transition-state theory on rev-vdW-DF2//r2SCAN+rVV10 gives the reaction O-H* + HfCpCl3 → O-Hf(C5H5)Cl2* + HCl (HfCpCl3 = trichloro(cyclopentadienyl)hafnium) at a full inhibitor layer of aniline (bound by aniline + OH* → C6H6N* + H2O; 4.2 per nm²) on amorphous HfO₂ with 6.7 OH/nm² (1.19 nm² supercell, gas pressure 10 Pa) (remark: not checked against measurements; a higher saddle may lie on the way; from a constrained structure, not a true saddle; one patch of a glass that a learned potential made; the products lie above the transition state; with estimated vibrations) a log10 of the forward rate constant from the adsorbed state (s⁻¹) at 250 °C of -14.1.
transition-state theory on optB88-vdW//r2SCAN+rVV10 predicts that the reaction NiCp2 → Ni(C5H5)* + C5H5* (NiCp2 = bis(cyclopentadienyl)nickel) at a full inhibitor layer of butanethiol (bound by BuSH → C4H9S* + ½ H2; 5.6 per nm²), less one molecule per cell, on bare TiN(100) surface (1.78 nm² supercell, gas pressure 10 Pa) (remark: not checked against measurements; from a constrained structure, not a true saddle; the final products' energy is unknown; the inhibitors move aside, over an unknown barrier; the reference layer relaxed to a lower form; with estimated vibrations) has a log10 of the net turnover frequency in s⁻¹ at 150 °C, neglecting competing reactions of -44.0, a log10 of the net turnover frequency in s⁻¹ at 250 °C, neglecting competing reactions of -35.6 and a log10 of the net turnover frequency in s⁻¹ at 350 °C, neglecting competing reactions of -29.8.
r2SCAN+rVV10 gives the reaction Mo(CO)3(cht·H)* + H2 → Mo(CO)2(cht·H)(H2)* + CO on methylated amorphous SiO2 (a model of SiOCH), with 2.8 Si-CH3 and 1.4 OH per nm², carrying the product of O-H* + Mo(cht)(CO)3 → O-Mo(CO)3(cht·H)* (simulation cell cross-section 1.45 nm²) (remark: not checked against measurements; one patch of a glass that a learned potential made; the precursor's own reaction is doubtful; the slab may have a lower form) an energy change of reaction from isolated reactants to adsorbed products of 0.82 eV, a ΔEr for non-interacting reactants going to non-interacting products of 1.03 eV and a gaseous product desorption energy of 0.21 eV.
transition-state theory on r2SCAN+rVV10 gives bis(cyclopentadienyl)dimethylhafnium adsorbed on a full inhibitor layer of 3-hexyne (bound by hexyne → C6H9* + ½ H2; 3.2 per nm²), less one molecule per cell, on bare Ru(0001) (1.57 nm² cell) (remark: not checked against measurements; with estimated vibrations) a log10(k_des/s⁻¹) for molecular desorption at 150 °C of 11.9.
optB88-vdW//r2SCAN+rVV10 gives the reaction Ta(NtBu)(NMe2)3 → Ta(NtBu)(NMe2)2* + NMe2* (Ta(NtBu)(NMe2)3 = (tert-butylimido)tris(dimethylamido)tantalum) at a full inhibitor layer of aniline (bound by aniline → C6H6N* + ½ H2; 2.7 per nm²), less one molecule per cell, on W (110), bare (simulation cell cross-section 1.48 nm²) (remark: not checked against measurements) a ΔE‡ relative to the separated reactants of -0.18 eV, a shift of the transition-state energy by the inhibitor, inhibited less uninhibited surface, each at its best site of 3.54 eV and an energy change of reaction from isolated reactants to adsorbed products of -0.94 eV.